HSE06-D3(BJ) on r²SCAN+rVV10 geometries predicts that a bilayer of α-In2Se3 (fourfold side up) on α-In2Se3 (fourfold side down) sliding from AbBcA BaCcB to AbBcA CbAaC stacking (under a vertical pressure of 8 GPa, sites lettered from the bottom, anions in capitals) (remark: not checked against measurements; a layer's own planes slip at some shifts, so it may keep its form only by symmetry; the stacking is a saddle in r2SCAN+rVV10 once the layers' own planes may shear) has a change in the vacuum-to-vacuum electric potential difference, top minus bottom of -111.9 mV and a half the magnitude of the change in 2D out-of-plane polarization on switching of 0.495 pC/m.
HSE06-D3(BJ) on r²SCAN+rVV10 geometries gives an antiparallel PtSe<sub>2</sub> bilayer undergoing an interlayer translation from the AbC AcB to the AbC BaC registry (compressed along the stacking direction at 2 GPa, stacking written bottom first, anions in caps) (remark: not checked against measurements) a change in the vacuum-to-vacuum electric potential difference, top minus bottom of -242.1 mV and a half the magnitude of the change in 2D out-of-plane polarization on switching of 1.072 pC/m.
r²SCAN+rVV10 predicts that an antiparallel HfSe<sub>2</sub> bilayer undergoing an interlayer translation from the AbC AcB to the AbC BaC registry (registry given bottom first, anions in caps) (remark: not checked against measurements) has a change in the vacuum-to-vacuum electric potential difference, top minus bottom of -119.9 mV, a half the magnitude of the change in 2D out-of-plane polarization on switching of 0.531 pC/m, an interlayer BE of 16.52 meV Å⁻², a barrier to relative in-plane translation of the layers of 12.94 meV per unit cell, an energy barrier per unit area for interlayer sliding of 1.064 meV Å⁻² and a maximum interlayer shear stress of 247 MPa.